| Formula | Symmetry | Theory | Bulk modulus [GPa] |
|---|---|---|---|
| Zr5Cu6 | Cmmm | r²SCAN | 123 |
| Y3Pd2Zn9 | Immm | r²SCAN | 95 |
| Y4RuIn3 | Im-3m | r²SCAN | 76 |
| CaLaAuSi3 | Fmmm | r²SCAN | 87 |
| YPtAl | Pnma | r²SCAN | 121 |
| LaGaSe2 | Pm | r²SCAN+rVV10 | 65 |
| NiPdTeO6 | P4_2nm | r²SCAN+U | 201 |
| UZrIr6 | P4/mmm | r²SCAN | 292 |